Q: What does PBEsol on HSE06 geometries give for a carbon–beryllium defect pair (C_B–Be_B) in hexagonal boron nitride (measured cell parameters, net charge -1, electron spin 1/2, defect symmetry close to Cs)?
A: The total net spin on boron atoms is 0.43 electrons, the total net spin on beryllium atoms is 0.01 electrons, the total net spin on carbon atoms is 0.40 electrons and the total net spin on nitrogen atoms is 0.16 electrons.

Task: estimate the HSE06 result for B on Si's site next to Zr on Si's site in alpha-quartz SiO2 in P3221 (charge 0, spin 1/2, about C1 symmetry).
Answer: total net spin on boron atoms -0.01 electrons, total net spin on oxygen atoms 1.01 electrons, total net spin on silicon atoms 0.00 electrons and total net spin on zirconium atoms 0.00 electrons

Q: What does PBEsol on HSE06 geometries give for an yttrium–boron defect pair (Y_Hf–B_Si) in zircon-type hafnium(IV) silicate (net charge -1, electron spin 1/2, roughly Cs local symmetry)?
A: The total net spin on boron atoms is -0.01 electrons, the total net spin on hafnium atoms is 0.01 electrons, the total net spin on oxygen atoms is 0.99 electrons, the total net spin on silicon atoms is 0.00 electrons and the total net spin on yttrium atoms is 0.01 electrons.